With DFT (PBEsol), we obtain for orthorhombic Bi1 Ga1 Hf1 Ni2 Ti1 (Fdd2, No. 43) an electron band mass of 0.62 m_0.